Crystal  Space group  Case  Method  Remark  Result
trigonal ditungsten carbide  P-31m  vacancy-mediated migration of gallium, at a W lattice site with a paired W vacancy, rich limits bounded by the pure elements or by spontaneously forming vacancies, no competing compounds included  optB86b-vdW on r2SCAN geometries  the same calculation in r2SCAN missed its lab check; diffusion in real samples may be far faster  W-rich activation energy for diffusion via equilibrium vacancies 4.07 eV; C-rich activation energy for diffusion via equilibrium vacancies 3.99 eV
Al-N bond breaking by H3PO4(aq) in AlN modeled as an Al(OH)F(H2O)-NHAl(OH)2(H2O) cluster  -  extra explicit waters: 3, etchant: 1 M, path: new group binds to the metal first  r2SCAN-D4/SMD//B3LYP-D4  this method missed its lab check; rough, as its top isn't a saddle; the metal has fewer neighbors than in many solids, so may react far more easily than its film; the metal may hold too few waters; ωB97M-V's barriers on metals are below measured ones; forms with a further bridge, which can be much lower, were left out  Gibbs free energy barrier at 25 °C (largest rise from the reactants or any preceding minimum) 60.5 kJ/mol; base-10 logarithm of the per-bond Eyring rate in s⁻¹ at 25 °C and an etchant concentration of 1 mol L⁻¹ 2.2